{"compound": "FeAl6", "space_group": "Cmcm", "system": "Mn substituting for Fe, 1 in 4", "method": "PET-OMat-S (machine-learned potential)", "energy of substitution [eV]": 0.18}
{"compound": "Li2ScMnS4", "space_group": "P2/m", "system": "Ti substituting for Sc, 1 in 4", "method": "DFT (PBEsol)", "energy of substitution [eV]": 1.17}
{"compound": "Nb4ZnSnC2", "space_group": "P-6m2", "system": "Cu_Zn defect, substituted fraction x = 1/4", "method": "hybrid DFT (HSE06)", "energy of substitution [eV]": 0.75}
{"compound": "Ac3O4I", "space_group": "P4/mmm", "system": "Se_I defect, substituted fraction x = 1/4", "method": "DFT (r2SCAN)", "energy of substitution [eV]": 2.21}
{"compound": "ScTaCr4", "space_group": "F-43m", "system": "Zr_Sc defect, substituted fraction x = 1/4", "method": "PET-MAD-S 1.6 (machine-learned potential)", "energy of substitution [eV]": -0.19}
{"compound": "anticotunnite dimagnesium silicide", "system": "Ba_Mg defect (12-fold site), substituted fraction x = 1/16", "method": "SevenNet-l3i5 (machine-learned potential)", "energy of substitution [eV]": 0.04}
{"compound": "Hf4In2BN", "space_group": "P-3m1", "system": "Pb_In defect, substituted fraction x = 1/8", "method": "DFT (PBEsol)", "energy of substitution [eV]": 0.10}
{"compound": "Sc8C3NS3", "space_group": "R-3m", "system": "Hf_Sc defect (6-fold site), substituted fraction x = 1/16", "method": "hybrid DFT (HSE06)", "energy of substitution [eV]": 0.14}
{"compound": "RuCuAl3", "space_group": "I4mm", "system": "Fe_Ru defect, substituted fraction x = 1/5", "method": "DFT (PBEsol)", "energy of substitution [eV]": 0.89}
{"compound": "Ge4SiC", "space_group": "I-4m2", "system": "Sb_Ge defect (next to 2 C and 2 Ge), substituted fraction x = 1/20", "method": "DFT (r2SCAN)", "energy of substitution [eV]": 0.79}
{"compound": "Li2SiO3", "space_group": "Cmc21", "system": "B substituting for Si, 1 in 6", "method": "DFT (r2SCAN)", "energy of substitution [eV]": 3.73}
{"compound": "SrCaN4", "space_group": "C2", "system": "Eu_Sr defect, substituted fraction x = 1/4", "method": "hybrid DFT (HSE06)", "remark": "doubtful: the cells may be in different spin or electronic states, so their differences needn't come from the stated change", "energy of substitution [eV]": -2.48}
{"compound": "LaNi2In", "space_group": "Pmma", "system": "Pb_In defect, substituted fraction x = 1/8", "method": "DFT (PBEsol)", "energy of substitution [eV]": 0.23}
{"compound": "HfZr3P4", "space_group": "Pm-3m", "system": "As_P defect (next to 2 Hf and 4 Zr), substituted fraction x = 1/16", "method": "mBEEF", "remark": "doubtful: it includes the strain energy of another functional's geometry", "energy of substitution [eV]": 0.49}
{"compound": "ilmenite-type magnesium metasilicate", "system": "Cr_Mg defect, substituted fraction x = 1/8", "method": "DFT (PBEsol)", "energy of substitution [eV]": 4.13}
{"compound": "A15 V3Pd", "space_group": "Pm-3n", "system": "Nb_Pd defect, substituted fraction x = 1/8", "method": "SevenNet-0 (machine-learned potential)", "energy of substitution [eV]": 1.39}
{"compound": "AgCuInGaSe4", "space_group": "I-4", "system": "Tl substituting for In, 1 in 4", "method": "DFT-LDA", "remark": "doubtful: it includes the strain energy of another functional's geometry", "energy of substitution [eV]": 0.87}
{"compound": "Y3ZnN", "space_group": "Pnma", "system": "Ga_Zn defect, substituted fraction x = 1/8", "method": "PET-OMat-S (machine-learned potential)", "energy of substitution [eV]": -0.70}
{"compound": "PbCdI4", "space_group": "C2/m", "system": "In_Cd defect, substituted fraction x = 1/6", "method": "PET-OMat-S+D3(BJ) (machine-learned potential)", "energy of substitution [eV]": 0.51}
{"compound": "Ba3Au2Zn2As4", "space_group": "P-3m1", "system": "Cd substituting for Au, 1 in 6", "method": "DFT (r2SCAN)", "energy of substitution [eV]": 0.99}
{"compound": "C15 TaCo2", "space_group": "Fd-3m", "system": "Al_Co defect, substituted fraction x = 1/16", "method": "PET-OMat-S (machine-learned potential)", "energy of substitution [eV]": -0.71}
{"compound": "Ca4Zr3TaN8", "space_group": "R-3m", "system": "As_N defect (next to 3 Ca and 3 Zr), substituted fraction x = 1/16", "method": "hybrid DFT (HSE06)", "energy of substitution [eV]": 3.83}
{"compound": "lithium triniobate", "space_group": "Cm", "system": "Mg_Li defect, substituted fraction x = 1/4", "method": "DFT-LDA", "remark": "doubtful: it includes the strain energy of another functional's geometry", "energy of substitution [eV]": -1.18}
{"compound": "Mg2Rh5ZnB2", "space_group": "P4/mbm", "system": "Cd_Mg defect, substituted fraction x = 1/8", "method": "MACE-MPA-0 (machine-learned potential)", "energy of substitution [eV]": 1.16}
{"compound": "SrSc2O4", "space_group": "Fd-3m", "system": "Hg substituting for Sc, 1 in 8", "method": "optB88-vdW", "remark": "doubtful: it includes the strain energy of another functional's geometry", "energy of substitution [eV]": 9.29}
{"compound": "silver mercuric iodide", "space_group": "I-42m", "system": "Cd_Hg defect, substituted fraction x = 1/8", "method": "DFT (PBEsol)", "energy of substitution [eV]": -0.77}
{"compound": "YSeO3F", "space_group": "P21/c", "system": "P_O defect (3-fold site), substituted fraction x = 1/12", "method": "hybrid DFT (HSE06)", "energy of substitution [eV]": 4.92}
{"compound": "Pt3Al", "space_group": "I4/mcm", "system": "Ga substituting for Al, 1 in 8", "method": "PET-OMat-S (machine-learned potential)", "energy of substitution [eV]": 1.01}
{"compound": "Sr2HgO2Br2", "space_group": "C2/m", "system": "Zn_Hg defect, substituted fraction x = 1/4", "method": "MACE-MPA-0 (machine-learned potential)", "energy of substitution [eV]": -1.48}
{"compound": "Ta15W", "space_group": "Pm-3m", "system": "Nb_Ta defect (site 1 of 4), substituted fraction x = 1/30", "method": "OFR2", "remark": "doubtful: it includes the strain energy of another functional's geometry", "energy of substitution [eV]": 0.01}
{"compound": "LaPd2Al4Si", "space_group": "P4/nmm", "system": "Cu substituting for Si, 1 in 4", "method": "DFT (PBEsol)", "remark": "doubtful", "energy of substitution [eV]": 1.26}
{"compound": "D019 Ni3In", "system": "Co_Ni defect, substituted fraction x = 1/18", "method": "DFT (r2SCAN)", "remark": "doubtful", "energy of substitution [eV]": 0.37}